Computed values

Compound & Symmetry & Case & Method & Surface energy σ [J/m^2] \\
\hline
NiPd & R$\bar{3}$m, rhombohedral & (11$\bar{2}$0) face, 6.6 Å slab & MEAM (force field) & 1.65 \\